DFT results

SrMnSeO6 (space group P312) | r²SCAN+U | G 59 GPa | Young's modulus (Y) 152 GPa
ordered CdTe0.75Se0.25 (space group I-42m) | r²SCAN+rVV10 | G 14 GPa | Young's modulus (Y) 37 GPa
CuSnF6 (space group P-1) | r²SCAN+U | G 23 GPa | Young's modulus (Y) 54 GPa
YSi3 (space group I4/mmm) | r²SCAN | G 54 GPa | Young's modulus (Y) 136 GPa
ZrAl4C4 (space group P-3m1) | r²SCAN | G 137 GPa | Young's modulus (Y) 329 GPa
K5BiO5 (space group C2) | r²SCAN | G 18 GPa | Young's modulus (Y) 46 GPa
PtCrSbO6 (space group P42nm) | r²SCAN+U | G 102 GPa | Young's modulus (Y) 267 GPa
Lu3S4 (space group Cmmm) | r²SCAN | G 52 GPa | Young's modulus (Y) 127 GPa
LiNi6Si4 (space group P-6m2) | r²SCAN | G 59 GPa | Young's modulus (Y) 159 GPa
NaPd6PuO8 (space group Pm-3) | r²SCAN | G 42 GPa | Young's modulus (Y) 117 GPa
Ba2InOsO6 (space group Fm-3m) | r²SCAN | G 87 GPa | Young's modulus (Y) 220 GPa
ScHf5 (space group P-62m) | r²SCAN | G 61 GPa | Young's modulus (Y) 153 GPa
orthorhombic Co2Si | r²SCAN+rVV10 | G 121 GPa | Young's modulus (Y) 311 GPa [experimental value: Young's modulus 150 GPa]
Ca3In2O6 (space group Pbam) | r²SCAN | G 54 GPa | Young's modulus (Y) 139 GPa
ordered YMg0.75Zn0.25 (space group P4/mmm) | r²SCAN | G 29 GPa | Young's modulus (Y) 72 GPa
Gd5Y3O12 (space group C2) | r²SCAN | G 61 GPa | Young's modulus (Y) 161 GPa
K2SnTe3 (space group Cmce) | r²SCAN+rVV10 | G 11 GPa | Young's modulus (Y) 27 GPa
MoIr3 (space group P6_3/mmc) | r²SCAN | G 205 GPa | Young's modulus (Y) 518 GPa
BaCdSbF (space group P4/nmm) | r²SCAN+rVV10 | G 24 GPa | Young's modulus (Y) 60 GPa
MgAs2O4 (space group P4_2/mbc) | r²SCAN | G 31 GPa | Young's modulus (Y) 81 GPa
RbCuMnS2 (space group Cmme) | r²SCAN | G 22 GPa | Young's modulus (Y) 56 GPa